Simulation summary

Compound; Symmetry; Case; Theory; Remark; Result
GaSnTe2; P4/mmm; (110) surface, 15.2 Å film; GGA-PBEsol; -; work function φ 4.59 eV
intermetallic Ti2GaAl; P4/mmm; -; GGA-PBEsol; doubtful: it includes the strain energy of another functional's geometry; formation enthalpy -0.46 eV/atom
monoclinic gallium(III) sulfide (010); -; 13.1 Å film; PBE+D3(BJ); -; CBM depth below vacuum 4.21 eV
Ta2WMoS8; P1; -; PBE+D3(BJ); doubtful; N(E) within ~0.4 eV of E_F 0.412 states/eV per atom